Calculated properties

1. hydroxylated monoclinic ZrO2(001), with 7.5 bridging OH per nm², band of the bend of OH bonded to two Zr (mixed with the rock of CH3 bonded to Si; the lower in wavenumber of 2 such; 3 modes per cell) at the reacting site after the step O-H* + SiMe3(NMe2) → O-SiMe3* + HNMe2, 1.1 nm² cell: r2SCAN+rVV10 (remark: not checked against measurements; the product may have lower forms; less sure, as it couples to atoms that were held) infrared intensity per cell for polarization perpendicular to the surface 33 km/mol
2. Ge_Zr in a-Ni50Zr50, averaged over the different sites: RPBE on r2SCAN geometries (remark: not checked against measurements; a learned potential made the glass; only 1 site gave a value; sites were chosen for an easy hop of the host's atom) hopping barrier to a neighbouring vacant Zr site 0.24 eV
3. amorphous mixed oxide of indium, gallium and zinc in the atomic proportions 1:2:1, O atom (bonded to 1 In, 1 Ga and 1 Zn; 2.57 Å from the defect) at interstitial H (charge +1; as a hydroxyl; nearest metals Ga at 2.3 Å, Ga at 2.4 Å, In at 2.8 Å, Ga at 2.9 Å and In at 3.0 Å): HSE06 on r2SCAN geometries (remark: such values missed their lab check; a learned potential made the glass; includes a lasting rearrangement of the glass) ¹⁷O quadrupolar coupling constant C_Q 4.26 MHz
4. bare Ge(100), with buckled dimers (p(2×2)), Al atom (bonded to 3 Cl, and to Ge of the surface) of intact adsorbed AlCl3, coverage 0.78 per nm²: HSE06 ΔSCF on r2SCAN+rVV10 geometries (remark: not checked against measurements) Al 2p3/2 XPS peak shift in binding energy, referenced to Al with 3 bonded Cl neighbours in AlCl3 vapour -3.60 eV
5. ordered Hf0.5Zr0.5O2 [Pc, no. 7], Sc substituting for Hf adjacent to Si substituting for Hf (Sc_Hf–Si_Hf), polar orthorhombic phase, Hf and Zr in alternate (001) planes, charge 0, spin 1/2, about C1 symmetry, nucleus: Sc with 7 O at 2.04 to 2.80 Å, part of the defect, 2.8 Å from the atom with the most spin: DD-PBE0 on HSE06 geometries (remark: a lower, rearranged state exists) Voronoi spin population of the atom -0.001 electrons
6. adsorbate-free GaP(110), etch step *PH2 + *PH → *P + PH3(g) (PH3 forming from PH2 and a neighbouring PH; once the site has reacted with 3 HF), periodic slab with a lateral area of 1.25 nm²: rev-vdW-DF2//r2SCAN+rVV10 (remark: not checked against measurements; a better way to the gas may need less; the initial surface may have a lower form) overall activation energy (maximum energy rise from any state to any later state, desorption included) 1.64 eV
7. SiO2 (amorphous, 4.1 surface F per nm²), N atom (bonded to 2 C and Hf, and to Si of the surface) of intact adsorbed Hf(NEt2)4, adsorbed at an areal density of 0.69/nm²: HSE06 ΔSCF on r2SCAN+rVV10 geometries (remark: not checked against measurements; one small patch, and a learned potential made the glass; the surface is metastable, as it has a lower form) ΔBE N 1s vs. TDEAH(g), N bonded to 2 C and Hf 2.25 eV
8. 4H-carborundum, B substituting for C adjacent to a vacant Si site (B_C–Va_Si), hexagonal-site C plus hexagonal-site Si, spin moment 0 μB at q = +1, 1 μB at q = 0: HISS (remark: one charge is never the lowest (negative U); the same atoms are lower as another defect; the spin is unsure; it has rearranged away from the named sites; the carrier changes its orbital on the way; such barriers missed their lab check, and real ones can be far lower) electron capture barrier from Marcus theory (initial charge state +1) 0.11 eV, Marcus hole-capture barrier, q = 0 1.59 eV
9. the reaction Cu(dmap)2* → Cu(CH3N(CH3)CH2CH(CH2)O)(dmap)* + H* on Al-terminated θ-CuAl2(001) precovered with 15.9 Al per nm², 1.83 nm² cell, dmap: 1-dimethylamino-2-propoxide: rev-vdW-DF2 (remark: this method missed its lab check on clean surfaces' barriers; the surface itself rearranges; the clean surface was searched harder than the layer; only an estimate, as no saddle converged; it binds differently on the clean surface) transition-state destabilization relative to the clean surface, both energies referenced to the gas (positive = less stable) 0.77 eV
10. hydroxylated m-HfO2(-111) slab with 2.3 singly coordinated and 2.3 bridge-bonded OH groups per nm² of surface, N atom (bonded to 2 C and Hf, and to Hf of the surface; one of 2 alike) of intact adsorbed Hf(NEtMe)4, adsorbed at an areal density of 0.76/nm²: r2SCAN ΔSCF on r2SCAN+rVV10 geometries (remark: not checked against measurements) N 1s core-level shift relative to N bonded to 2 C and one Hf in gas-phase Hf(NEtMe)4 -0.15 eV
11. AlN(10-10) slab with a single H adsorbed on every top-layer N and a single NH2 on every top-layer Al, band of the bend of NH bonded to three Al (the 4th highest in wavenumber of 4 such; one mode per cell) at the reacting site after the step N-H* + HfCl4 → N-HfCl3* + HCl, lateral cell size 0.9 nm²: rev-vdW-DF2 (remark: the product may have lower forms) band position (harmonic approximation) 908 cm^-1
12. HfF4(100) facet, ligand transfer F* + Ga(CH3)3 → CH3* + GaF(CH3)2, which hands CH3 to a top Hf atom (originally bonded to 6 F), lateral cell area of 1.52 nm²: RPBE//r2SCAN+rVV10 (remark: r2SCAN+rVV10 missed its lab check on barriers; a lower path may exist; a more strongly bound state lies off this path) overall energy barrier, desorption included (largest energy rise from any state to any later state) 1.03 eV